Formula	Space group	Case	Method	Remark	N↑ − N↓ summed over all Ir atoms [electrons]	N↑ − N↓ summed over all O atoms [electrons]	N↑ − N↓ summed over all Sr atoms [electrons]	N↑ − N↓ summed over all Ti atoms [electrons]
tetragonal SrTiO3	I4/mcm	Ir on Ti's site, charge +2, spin 3/2, about C1 symmetry	r²SCAN on HSE06 geometries	some of the distortion may be the host's own	1.49	1.47	0.03	0.01